Relaxed structures from a DFT study of Co substituting for Cu at the coincidence interface of Al-terminated θ-CuAl2(001) with N-terminated WC-type TaN(0001)

They can include metastable forms and reference structures, such as a clean host or a free molecule. Learned potentials proposed many of the starting structures, and made any amorphous part.

A slab (Al70CoCu34N60Ta45), relaxed in r2SCAN with the first 48 atoms held:
210
Lattice="6.0007 6.0007 0 -12.0015 6.0007 0 0 0 35.67" pbc="T T F"
Ta 0.441 1.294 13.439
Ta 2.414 3.296 13.401
Ta -6.003 5.741 13.444
Ta -8.792 6.501 13.379
Ta -3.972 7.672 13.428
Ta -4.737 10.483 13.443
Ta -2.379 2.1 13.466
Ta -5.167 2.895 13.484
Ta -0.363 4.107 13.478
Ta -3.17 4.881 13.535
Ta 4.445 5.267 13.467
Ta 1.62 6.073 13.479
Ta -1.151 6.881 13.515
Ta -6.811 8.509 13.485
Ta -2.006 9.705 13.464
N 0.851 2.896 14.829
N -1.916 3.66 14.823
N -4.884 4.519 14.79
N -7.643 5.353 14.808
N 0.045 5.705 14.819
N -10.351 6.089 14.806
N -2.757 6.54 14.824
N -5.588 7.357 14.766
N 2.057 7.645 14.844
N -8.462 8.091 14.787
N -3.585 9.213 14.848
N -1.157 0.886 14.882
N 2.834 4.846 14.869
N -6.291 10.122 14.871
N -0.752 8.518 15.038
Al -6.489 4.3 15.822
Al -5.239 8.851 15.843
Al -0.708 2.571 15.868
Al 3.184 6.413 15.864
Al -8.789 6.513 15.942
Al -2.411 8.03 15.896
Al -5.866 11.696 15.854
Al 2.431 3.262 15.98
Cu -4.394 6.072 15.993
Al 0.871 7.958 16.275
Cu -2.256 4.601 16.615
Al 0.235 5.35 16.665
Al -6.303 6.619 17.544
Al -4.516 4.263 17.617
Cu -1.063 0.654 17.703
Cu -2.762 2.56 17.84
Cu -3.429 9.233 17.809
Cu -8.434 8.206 17.868
N -1.25 0.968 6.515
N 0.751 2.969 6.51
N -2.046 3.766 6.535
N -4.841 4.563 6.535
N 2.753 4.971 6.513
N -7.643 5.363 6.508
N -0.045 5.766 6.534
N -10.449 6.167 6.499
N -2.842 6.563 6.536
N -5.645 7.365 6.513
N 1.955 7.767 6.533
N -8.447 8.169 6.498
N -0.841 8.562 6.533
N -3.644 9.365 6.512
N -6.45 10.17 6.506
Ta 0.403 1.316 7.564
Ta -2.394 2.115 7.592
Ta -5.192 2.912 7.6
Ta 2.405 3.317 7.561
Ta -0.393 4.114 7.589
Ta -3.191 4.912 7.605
Ta 4.405 5.317 7.573
Ta -5.994 5.714 7.578
Ta 1.607 6.115 7.591
Ta -8.796 6.516 7.553
Ta -1.191 6.912 7.603
Ta -3.994 7.715 7.579
Ta -6.795 8.516 7.566
Ta -1.992 9.714 7.578
Ta -4.796 10.516 7.564
N -1.177 0.893 9.141
N 0.822 2.896 9.135
N 2.827 4.899 9.139
N -7.568 5.285 9.136
N -10.377 6.09 9.124
N -5.571 7.291 9.14
N -8.372 8.095 9.124
N -3.567 9.287 9.14
N -6.373 10.092 9.134
N -1.975 3.694 9.162
N -4.768 4.488 9.164
N 0.027 5.695 9.161
N -2.766 6.486 9.165
N 2.026 7.694 9.161
N -0.768 8.487 9.162
Ta 0.423 1.292 10.541
Ta 2.426 3.295 10.534
Ta -8.775 6.491 10.525
Ta -6.774 8.494 10.546
Ta -4.773 10.489 10.542
Ta -2.374 2.093 10.571
Ta -5.172 2.892 10.581
Ta -0.375 4.094 10.568
Ta -3.172 4.889 10.589
Ta 4.429 5.293 10.554
Ta -5.972 5.692 10.555
Ta 1.628 6.094 10.569
Ta -1.17 6.891 10.585
Ta -3.97 7.686 10.554
Ta -1.968 9.688 10.557
N -1.175 0.89 11.993
N 0.82 2.891 11.977
N -1.981 3.698 12.025
N -4.779 4.498 12.027
N 2.835 4.899 11.992
N -7.58 5.293 11.98
N 0.025 5.701 12.018
N -10.387 6.095 11.968
N -2.764 6.479 12.026
N -5.59 7.309 11.982
N 2.022 7.7 12.018
N -8.379 8.103 11.964
N -0.774 8.499 12.023
N -3.571 9.29 11.986
N -6.373 10.095 11.997
Cu -10.688 7.287 17.712
Cu 2.174 6.382 18.096
Cu -0.37 3.37 18.181
Cu -6.953 3.903 18.187
Cu -3.783 6.68 18.216
Cu -6.072 9.12 18.198
Al -8.818 5.535 18.539
Al 3.875 4.593 18.906
Al -1.659 7.634 19.147
Al -2.316 4.714 19.214
Al -5.515 11.459 19.39
Al 0.299 5.614 19.534
Al -4.353 2.474 19.714
Al 1.747 2.896 19.662
Al -1.508 1.462 19.816
Al -5.574 5.465 19.797
Al -7.335 7.453 19.914
Al -4.371 8.582 19.904
Cu -6.494 3.332 20.572
Cu 2.441 6.264 20.617
Cu -3.462 6.396 20.65
Cu -9.579 6.581 20.637
Cu -0.521 3.532 20.665
Cu -6.478 9.533 20.745
Al -7.605 5.419 21.788
Al -2.531 8.471 21.845
Al 0.417 1.421 21.888
Al -4.453 4.338 21.934
Al -1.471 5.493 21.894
Al 4.484 5.463 21.852
Al 0.425 7.362 21.905
Al -4.451 10.442 21.943
Al -2.647 2.474 21.963
Al 1.466 4.408 22.043
Al -5.621 7.367 22.015
Al -8.606 8.525 22.091
Cu -6.552 3.448 22.98
Cu -3.521 6.428 23.038
Cu -0.568 3.446 23.091
Cu 2.393 6.405 23.148
Cu -9.579 6.42 23.236
Cu -6.502 9.433 23.26
Al -1.485 7.38 24.132
Al -5.768 11.611 24.094
Al -1.695 1.511 24.199
Al -8.58 4.342 24.176
Al -2.622 4.348 24.206
Al 3.437 4.437 24.215
Al -5.593 5.48 24.158
Al -4.569 2.415 24.3
Al 1.497 2.507 24.314
Al -4.455 8.419 24.276
Al -7.528 7.356 24.359
Al 0.402 5.36 24.465
Cu -6.576 3.42 25.407
Cu -3.433 6.486 25.489
Cu -0.506 3.296 25.563
Al -9.851 6.221 25.898
Al -6.436 9.557 25.919
Al 2.459 6.314 26.025
Cu -0.043 7.188 26.125
Cu -5.67 7.082 26.266
Al -0.571 0.82 26.408
Cu -2.76 2.631 26.4
Al -4.538 4.502 26.423
Al -2.758 8.737 26.455
Cu 3.179 4.076 26.617
Al -1.752 5.123 26.614
Al -7.398 5.307 26.597
Cu -8.043 7.701 26.813
Cu 1.44 2.405 26.857
Co 0.624 5.056 27.071
Al -4.401 10.29 27.904
Al -0.336 9.055 27.962
Al -3.415 6.675 28.117
Cu 1.548 7.441 28.119
Al -0.487 3.289 28.18
Al -7.043 10.804 28.352
Al -6.159 8.191 28.532
Al -0.663 6.416 28.612
Al -2.071 1.284 28.709
Al -3.474 3.724 28.717
Al -11.178 6.815 28.722
Al 2.208 5.146 28.794
Al -5.716 5.521 28.845
Al -8.409 6.117 28.941
Al -8.961 8.726 28.919

A slab (Al70CoCu34N60Ta45), relaxed in r2SCAN with the first 48 atoms held:
210
Lattice="6.0007 6.0007 0 -12.0015 6.0007 0 0 0 35.67" pbc="T T F"
Ta 0.441 1.294 13.439
Ta 2.414 3.296 13.401
Ta -6.003 5.741 13.444
Ta -8.792 6.501 13.379
Ta -3.972 7.672 13.428
Ta -4.737 10.483 13.443
Ta -2.379 2.1 13.466
Ta -5.167 2.895 13.484
Ta -0.363 4.107 13.478
Ta -3.17 4.881 13.535
Ta 4.445 5.267 13.467
Ta 1.62 6.073 13.479
Ta -1.151 6.881 13.515
Ta -6.811 8.509 13.485
Ta -2.006 9.705 13.464
N 0.851 2.896 14.829
N -1.916 3.66 14.823
N -4.884 4.519 14.79
N -7.643 5.353 14.808
N 0.045 5.705 14.819
N -10.351 6.089 14.806
N -2.757 6.54 14.824
N -5.588 7.357 14.766
N 2.057 7.645 14.844
N -8.462 8.091 14.787
N -3.585 9.213 14.848
N -1.157 0.886 14.882
N 2.834 4.846 14.869
N -6.291 10.122 14.871
N -0.752 8.518 15.038
Al -6.489 4.3 15.822
Al -5.239 8.851 15.843
Al -0.708 2.571 15.868
Al 3.184 6.413 15.864
Al -8.789 6.513 15.942
Al -2.411 8.03 15.896
Al -5.866 11.696 15.854
Al 2.431 3.262 15.98
Cu -4.394 6.072 15.993
Al 0.871 7.958 16.275
Cu -2.256 4.601 16.615
Al 0.235 5.35 16.665
Al -6.303 6.619 17.544
Al -4.516 4.263 17.617
Cu -1.063 0.654 17.703
Cu -2.762 2.56 17.84
Cu -3.429 9.233 17.809
Cu -8.434 8.206 17.868
N -1.25 0.968 6.515
N 0.751 2.969 6.51
N -2.046 3.766 6.535
N -4.841 4.563 6.535
N 2.753 4.971 6.513
N -7.643 5.362 6.508
N -0.045 5.766 6.534
N -10.449 6.167 6.499
N -2.842 6.562 6.536
N -5.645 7.365 6.512
N 1.956 7.767 6.533
N -8.447 8.169 6.498
N -0.841 8.562 6.533
N -3.644 9.365 6.512
N -6.45 10.17 6.506
Ta 0.403 1.315 7.564
Ta -2.394 2.114 7.592
Ta -5.192 2.912 7.6
Ta 2.405 3.317 7.561
Ta -0.393 4.114 7.589
Ta -3.191 4.912 7.605
Ta 4.405 5.317 7.573
Ta -5.994 5.714 7.578
Ta 1.607 6.115 7.591
Ta -8.796 6.516 7.553
Ta -1.191 6.912 7.603
Ta -3.994 7.715 7.579
Ta -6.795 8.516 7.566
Ta -1.993 9.713 7.578
Ta -4.796 10.515 7.564
N -1.177 0.893 9.141
N 0.822 2.896 9.135
N 2.827 4.899 9.14
N -7.568 5.285 9.136
N -10.377 6.09 9.124
N -5.571 7.291 9.14
N -8.372 8.095 9.125
N -3.567 9.287 9.14
N -6.373 10.092 9.134
N -1.975 3.694 9.162
N -4.768 4.488 9.163
N 0.027 5.695 9.161
N -2.766 6.486 9.165
N 2.027 7.694 9.161
N -0.768 8.487 9.162
Ta 0.423 1.292 10.541
Ta 2.426 3.295 10.535
Ta -8.775 6.49 10.525
Ta -6.774 8.494 10.546
Ta -4.773 10.489 10.542
Ta -2.374 2.093 10.57
Ta -5.172 2.892 10.581
Ta -0.375 4.093 10.568
Ta -3.172 4.889 10.588
Ta 4.429 5.293 10.554
Ta -5.972 5.692 10.555
Ta 1.628 6.094 10.569
Ta -1.17 6.891 10.585
Ta -3.97 7.686 10.554
Ta -1.968 9.687 10.557
N -1.175 0.89 11.993
N 0.82 2.891 11.978
N -1.98 3.698 12.025
N -4.779 4.498 12.026
N 2.834 4.899 11.992
N -7.58 5.293 11.98
N 0.025 5.701 12.019
N -10.387 6.095 11.968
N -2.763 6.479 12.026
N -5.59 7.309 11.982
N 2.022 7.699 12.018
N -8.379 8.103 11.964
N -0.774 8.499 12.023
N -3.571 9.29 11.986
N -6.373 10.095 11.997
Cu -10.685 7.273 17.717
Cu 2.139 6.41 18.074
Cu -0.389 3.386 18.163
Cu -6.934 3.842 18.231
Cu -3.797 6.681 18.249
Cu -6.058 9.089 18.196
Al -8.793 5.524 18.519
Al 3.86 4.615 18.857
Al -2.343 4.718 19.225
Al -1.694 7.633 19.249
Al -5.497 11.427 19.329
Al 0.291 5.629 19.523
Al 1.732 2.912 19.607
Al -4.473 2.525 19.698
Al -1.493 1.48 19.807
Al -5.603 5.409 19.822
Al -7.335 7.422 19.905
Al -4.343 8.605 19.933
Cu -0.531 3.561 20.627
Cu 2.421 6.354 20.574
Cu -9.589 6.582 20.595
Cu -6.579 3.348 20.728
Cu -3.514 6.374 20.706
Cu -6.505 9.548 20.673
Al 4.465 5.5 21.788
Al 0.434 1.453 21.863
Al -2.682 2.575 21.892
Al 1.499 4.421 21.924
Al -7.609 5.432 21.906
Al -1.495 5.512 21.893
Al -4.47 10.454 21.939
Al -5.642 7.35 21.967
Al 0.383 7.387 21.959
Al -2.571 8.429 21.984
Al -8.638 8.521 22.033
Al -4.571 4.346 22.052
Cu -0.557 3.47 23.035
Cu -3.523 6.402 23.107
Cu 2.418 6.456 23.075
Cu -6.567 9.5 23.149
Cu -6.629 3.414 23.212
Cu -9.578 6.433 23.204
Al -5.794 11.652 24.048
Al -1.652 1.572 24.051
Al 3.355 4.38 24.168
Al 0.471 5.379 24.175
Al -4.622 8.344 24.198
Al -2.583 4.398 24.251
Al -5.699 5.558 24.254
Al -7.564 7.494 24.325
Al -2.724 10.313 24.277
Al -4.651 2.434 24.352
Al 1.441 2.408 24.375
Al -1.515 7.269 24.42
Cu -3.616 6.398 25.539
Cu -0.503 3.477 25.605
Cu -0.842 9.32 25.666
Al 2.528 6.406 25.852
Al -6.347 9.71 25.852
Cu -2.827 2.741 26.083
Al -10.166 5.647 26.168
Co -5.881 7.312 26.155
Al -0.778 0.931 26.327
Cu 2.004 4.109 26.29
Al -4.847 4.47 26.53
Al -7.495 5.594 26.524
Cu 0.091 5.84 26.494
Cu -8.259 8.237 26.64
Al -3.781 8.917 26.641
Cu 1.322 1.906 26.916
Cu -1.858 7.427 27.042
Al -2.165 4.907 27.146
Cu 1.051 8.011 27.206
Al 4.339 4.972 27.93
Al -4.103 6.627 28.021
Al -0.002 3.713 28.153
Al -0.803 9.292 28.233
Al -6.433 8.32 28.377
Al -2.516 1.883 28.466
Al 1.833 5.711 28.549
Al -9.087 6.481 28.611
Al -4.978 10.501 28.637
Al 2.594 3.109 28.781
Al 0.059 1.02 28.875
Al -0.623 6.485 28.928
Al -4.158 3.938 29.035
Al -6.384 5.731 29.061

A slab (Al70CoCu34N60Ta45), relaxed in r2SCAN with the first 48 atoms held:
210
Lattice="6.0007 6.0007 0 -12.0015 6.0007 0 0 0 35.67" pbc="T T F"
Ta 0.441 1.294 13.439
Ta 2.414 3.296 13.401
Ta -6.003 5.741 13.444
Ta -8.792 6.501 13.379
Ta -3.972 7.672 13.428
Ta -4.737 10.483 13.443
Ta -2.379 2.1 13.466
Ta -5.167 2.895 13.484
Ta -0.363 4.107 13.478
Ta -3.17 4.881 13.535
Ta 4.445 5.267 13.467
Ta 1.62 6.073 13.479
Ta -1.151 6.881 13.515
Ta -6.811 8.509 13.485
Ta -2.006 9.705 13.464
N 0.851 2.896 14.829
N -1.916 3.66 14.823
N -4.884 4.519 14.79
N -7.643 5.353 14.808
N 0.045 5.705 14.819
N -10.351 6.089 14.806
N -2.757 6.54 14.824
N -5.588 7.357 14.766
N 2.057 7.645 14.844
N -8.462 8.091 14.787
N -3.585 9.213 14.848
N -1.157 0.886 14.882
N 2.834 4.846 14.869
N -6.291 10.122 14.871
N -0.752 8.518 15.038
Al -6.489 4.3 15.822
Al -5.239 8.851 15.843
Al -0.708 2.571 15.868
Al 3.184 6.413 15.864
Al -8.789 6.513 15.942
Al -2.411 8.03 15.896
Al -5.866 11.696 15.854
Al 2.431 3.262 15.98
Cu -4.394 6.072 15.993
Al 0.871 7.958 16.275
Cu -2.256 4.601 16.615
Al 0.235 5.35 16.665
Al -6.303 6.619 17.544
Al -4.516 4.263 17.617
Cu -1.063 0.654 17.703
Cu -2.762 2.56 17.84
Cu -3.429 9.233 17.809
Cu -8.434 8.206 17.868
N -1.25 0.968 6.515
N 0.751 2.969 6.51
N -2.046 3.766 6.535
N -4.841 4.563 6.535
N 2.753 4.971 6.513
N -7.643 5.363 6.508
N -0.045 5.766 6.534
N -10.449 6.167 6.499
N -2.842 6.563 6.536
N -5.645 7.365 6.512
N 1.955 7.767 6.533
N -8.447 8.169 6.498
N -0.841 8.562 6.533
N -3.644 9.365 6.512
N -6.45 10.17 6.506
Ta 0.403 1.316 7.564
Ta -2.394 2.114 7.592
Ta -5.192 2.912 7.6
Ta 2.405 3.317 7.561
Ta -0.394 4.114 7.589
Ta -3.191 4.912 7.605
Ta 4.405 5.317 7.573
Ta -5.994 5.714 7.578
Ta 1.607 6.115 7.591
Ta -8.796 6.516 7.553
Ta -1.191 6.912 7.603
Ta -3.994 7.715 7.578
Ta -6.795 8.516 7.566
Ta -1.993 9.714 7.578
Ta -4.796 10.516 7.564
N -1.177 0.893 9.141
N 0.822 2.896 9.135
N 2.827 4.899 9.14
N -7.568 5.285 9.136
N -10.377 6.09 9.124
N -5.571 7.291 9.14
N -8.372 8.095 9.124
N -3.567 9.287 9.14
N -6.373 10.092 9.134
N -1.975 3.694 9.162
N -4.768 4.488 9.163
N 0.027 5.695 9.161
N -2.766 6.486 9.165
N 2.026 7.694 9.161
N -0.768 8.487 9.162
Ta 0.423 1.292 10.541
Ta 2.426 3.294 10.535
Ta -8.775 6.49 10.525
Ta -6.774 8.494 10.546
Ta -4.773 10.489 10.542
Ta -2.374 2.093 10.571
Ta -5.172 2.892 10.581
Ta -0.375 4.094 10.568
Ta -3.172 4.889 10.588
Ta 4.429 5.293 10.554
Ta -5.972 5.692 10.555
Ta 1.628 6.094 10.569
Ta -1.17 6.891 10.585
Ta -3.97 7.686 10.554
Ta -1.968 9.687 10.557
N -1.175 0.89 11.993
N 0.82 2.891 11.978
N -1.98 3.698 12.025
N -4.779 4.498 12.026
N 2.835 4.899 11.992
N -7.58 5.293 11.98
N 0.025 5.7 12.019
N -10.387 6.095 11.968
N -2.764 6.479 12.026
N -5.591 7.309 11.982
N 2.022 7.7 12.018
N -8.379 8.103 11.964
N -0.774 8.499 12.023
N -3.571 9.29 11.986
N -6.373 10.095 11.997
Cu -10.679 7.296 17.705
Cu -0.375 3.389 18.145
Cu 2.21 6.376 18.127
Cu -6.937 3.87 18.208
Cu -3.768 6.681 18.225
Cu -6.06 9.115 18.201
Al -8.77 5.533 18.496
Al 3.907 4.597 18.904
Al -2.311 4.75 19.192
Al -1.655 7.63 19.174
Al -5.477 11.448 19.322
Al 0.322 5.631 19.543
Al 1.735 2.991 19.588
Al -4.384 2.443 19.726
Al -1.56 1.415 19.828
Al -5.56 5.418 19.801
Al -7.262 7.478 19.893
Al -4.386 8.547 19.915
Cu -9.534 6.662 20.508
Cu -0.564 3.544 20.588
Cu -6.498 3.303 20.657
Cu 2.445 6.249 20.717
Cu -3.478 6.381 20.693
Cu -6.473 9.587 20.774
Al 0.426 1.433 21.696
Al -7.59 5.379 21.713
Al -4.379 10.483 21.849
Al -1.496 5.521 21.888
Al -2.519 8.47 21.892
Al -2.722 2.453 21.96
Al -4.503 4.342 21.995
Al 1.416 4.395 22.033
Al -5.625 7.31 22.015
Al 0.444 7.349 22.009
Al -8.593 8.592 22
Al 4.474 5.491 22.077
Cu -0.68 3.48 22.997
Cu -6.552 3.451 23.129
Cu -3.539 6.422 23.102
Cu -9.463 6.497 23.078
Cu 2.431 6.311 23.294
Cu -6.538 9.483 23.265
Al -5.48 11.67 23.99
Al 1.123 2.399 24.107
Al -4.369 8.486 24.094
Al -1.704 1.669 24.226
Al -2.634 4.427 24.233
Al -8.509 4.503 24.204
Al -4.633 2.446 24.335
Al -5.552 5.417 24.346
Al 0.293 5.431 24.312
Al -7.388 7.318 24.299
Al -1.55 7.448 24.265
Al 3.193 3.761 24.581
Co 4.517 5.509 24.985
Cu -6.677 3.442 25.649
Cu -0.641 3.472 25.615
Cu -3.541 6.48 25.56
Al -9.642 6.59 25.703
Al -6.185 9.505 25.708
Al 2.447 6.301 25.848
Cu -2.994 2.847 26.102
Al -0.289 1.054 26.415
Cu -5.81 7.042 26.36
Al -3.185 9.115 26.431
Cu 1.637 3.011 26.494
Cu -1.48 7.315 26.771
Al -4.784 4.534 26.934
Cu 0.351 5.376 26.883
Cu -8.068 8.098 26.862
Al -2.113 4.952 27.049
Al -7.67 5.417 27.04
Cu 0.962 7.894 27.055
Al 4.193 4.822 27.252
Al -4.777 10.849 27.7
Al -3.8 6.996 28.037
Al -0.223 3.278 28.238
Al -0.835 9.14 28.337
Al -10.359 7.26 28.377
Al -6.08 8.704 28.369
Al -2.894 2.54 28.595
Al 2.04 6.034 28.65
Al 2.87 3.452 29.033
Al -0.777 6.342 29.022
Al -5.826 5.495 29.283
Al -7.914 7.082 29.39
Al -3.159 4.973 29.66

A slab (Al70Cu35N60Ta45), relaxed in r2SCAN with the first 48 atoms held:
210
Lattice="6.0007 6.0007 0 -12.0015 6.0007 0 0 0 35.67" pbc="T T F"
Ta 0.441 1.294 13.439
Ta 2.414 3.296 13.401
Ta -6.003 5.741 13.444
Ta -8.792 6.501 13.379
Ta -3.972 7.672 13.428
Ta -4.737 10.483 13.443
Ta -2.379 2.1 13.466
Ta -5.167 2.895 13.484
Ta -0.363 4.107 13.478
Ta -3.17 4.881 13.535
Ta 4.445 5.267 13.467
Ta 1.62 6.073 13.479
Ta -1.151 6.881 13.515
Ta -6.811 8.509 13.485
Ta -2.006 9.705 13.464
N 0.851 2.896 14.829
N -1.916 3.66 14.823
N -4.884 4.519 14.79
N -7.643 5.353 14.808
N 0.045 5.705 14.819
N -10.351 6.089 14.806
N -2.757 6.54 14.824
N -5.588 7.357 14.766
N 2.057 7.645 14.844
N -8.462 8.091 14.787
N -3.585 9.213 14.848
N -1.157 0.886 14.882
N 2.834 4.846 14.869
N -6.291 10.122 14.871
N -0.752 8.518 15.038
Al -6.489 4.3 15.822
Al -5.239 8.851 15.843
Al -0.708 2.571 15.868
Al 3.184 6.413 15.864
Al -8.789 6.513 15.942
Al -2.411 8.03 15.896
Al -5.866 11.696 15.854
Al 2.431 3.262 15.98
Cu -4.394 6.072 15.993
Al 0.871 7.958 16.275
Cu -2.256 4.601 16.615
Al 0.235 5.35 16.665
Al -6.303 6.619 17.544
Al -4.516 4.263 17.617
Cu -1.063 0.654 17.703
Cu -2.762 2.56 17.84
Cu -3.429 9.233 17.809
Cu -8.434 8.206 17.868
N -1.25 0.968 6.515
N 0.751 2.969 6.51
N -2.046 3.766 6.535
N -4.841 4.563 6.535
N 2.753 4.971 6.513
N -7.643 5.363 6.508
N -0.045 5.766 6.534
N -10.449 6.167 6.499
N -2.842 6.562 6.536
N -5.645 7.365 6.512
N 1.955 7.767 6.533
N -8.447 8.169 6.498
N -0.841 8.562 6.533
N -3.644 9.365 6.512
N -6.45 10.17 6.506
Ta 0.403 1.316 7.564
Ta -2.395 2.115 7.592
Ta -5.192 2.912 7.6
Ta 2.404 3.318 7.561
Ta -0.394 4.114 7.589
Ta -3.191 4.912 7.605
Ta 4.404 5.317 7.573
Ta -5.994 5.714 7.578
Ta 1.606 6.116 7.591
Ta -8.796 6.516 7.553
Ta -1.191 6.912 7.602
Ta -3.994 7.715 7.578
Ta -6.795 8.516 7.566
Ta -1.993 9.714 7.578
Ta -4.796 10.516 7.564
N -1.177 0.893 9.141
N 0.822 2.896 9.135
N 2.827 4.899 9.139
N -7.568 5.285 9.136
N -10.377 6.09 9.124
N -5.571 7.291 9.14
N -8.372 8.095 9.124
N -3.567 9.287 9.14
N -6.373 10.093 9.133
N -1.975 3.694 9.162
N -4.768 4.488 9.163
N 0.027 5.695 9.161
N -2.766 6.486 9.165
N 2.027 7.694 9.161
N -0.768 8.487 9.162
Ta 0.423 1.292 10.541
Ta 2.426 3.294 10.535
Ta -8.775 6.49 10.524
Ta -6.774 8.494 10.546
Ta -4.773 10.489 10.542
Ta -2.374 2.093 10.571
Ta -5.172 2.892 10.581
Ta -0.375 4.094 10.568
Ta -3.172 4.889 10.588
Ta 4.429 5.293 10.554
Ta -5.972 5.692 10.555
Ta 1.628 6.094 10.569
Ta -1.17 6.891 10.585
Ta -3.97 7.686 10.554
Ta -1.968 9.687 10.557
N -1.175 0.89 11.994
N 0.82 2.891 11.978
N -1.98 3.698 12.025
N -4.779 4.498 12.026
N 2.835 4.899 11.992
N -7.58 5.293 11.98
N 0.025 5.7 12.019
N -10.387 6.095 11.968
N -2.764 6.479 12.026
N -5.591 7.309 11.982
N 2.022 7.7 12.018
N -8.379 8.103 11.964
N -0.774 8.499 12.023
N -3.572 9.29 11.986
N -6.373 10.095 11.997
Cu -10.683 7.292 17.702
Cu -0.374 3.389 18.146
Cu 2.213 6.376 18.121
Cu -6.934 3.876 18.213
Cu -3.766 6.678 18.226
Cu -6.068 9.123 18.2
Al -8.78 5.533 18.502
Al 3.896 4.597 18.946
Al -2.309 4.746 19.198
Al -1.649 7.634 19.175
Al -5.49 11.449 19.344
Al 0.332 5.626 19.538
Al 1.736 2.961 19.606
Al -4.392 2.456 19.713
Al -1.546 1.437 19.821
Al -5.559 5.434 19.803
Al -7.282 7.48 19.902
Al -4.393 8.544 19.911
Cu -9.537 6.641 20.534
Cu -0.551 3.552 20.593
Cu -6.487 3.316 20.661
Cu 2.449 6.282 20.698
Cu -3.471 6.39 20.693
Cu -6.465 9.566 20.796
Al 0.425 1.425 21.712
Al -7.596 5.378 21.717
Al -2.71 2.478 21.947
Al -1.486 5.536 21.885
Al -2.501 8.483 21.874
Al -4.373 10.496 21.851
Al -4.496 4.355 21.991
Al 1.436 4.415 22.017
Al 4.502 5.49 21.998
Al -5.619 7.305 22.019
Al 0.45 7.373 22.005
Al -8.6 8.618 22.018
Cu -0.663 3.506 22.997
Cu -6.549 3.469 23.139
Cu -3.524 6.434 23.104
Cu -9.462 6.524 23.099
Cu 2.441 6.36 23.254
Cu -6.532 9.465 23.299
Al -4.291 8.548 24.039
Al 1.092 2.388 24.117
Al -5.376 11.56 24.115
Al -1.665 1.682 24.2
Al -4.611 2.467 24.331
Al -2.627 4.443 24.251
Al -8.471 4.545 24.254
Al 0.318 5.455 24.293
Al -7.324 7.228 24.289
Al -1.531 7.46 24.254
Al -5.491 5.385 24.36
Al 3.268 3.477 24.781
Cu 4.461 5.433 24.853
Cu -0.619 3.489 25.605
Cu -3.54 6.523 25.563
Cu -6.665 3.451 25.672
Al -9.634 6.65 25.718
Al -6.139 9.294 25.746
Al 2.442 6.289 25.847
Cu -2.941 2.783 26.093
Al -3.183 9.077 26.448
Cu -5.863 6.803 26.495
Al -0.52 1.173 26.64
Cu 1.587 2.937 26.557
Cu -1.449 7.295 26.75
Al -4.724 4.47 26.919
Cu 0.371 5.387 26.862
Al -2.074 4.917 27.034
Cu -8.038 8.101 26.955
Cu 0.976 7.894 27.059
Al 4.254 4.786 27.304
Al -7.872 5.385 27.269
Al -4.916 10.903 27.523
Al -3.678 6.911 28.056
Al -0.822 9.12 28.345
Al -0.06 3.408 28.401
Al -10.205 7.167 28.415
Al -5.866 8.607 28.396
Al -2.652 2.396 28.551
Al 2.067 6.025 28.638
Al -0.787 6.333 29.019
Al 2.794 3.464 29.068
Al -5.783 5.531 29.214
Al -7.798 7.212 29.506
Al -3.124 4.816 29.625
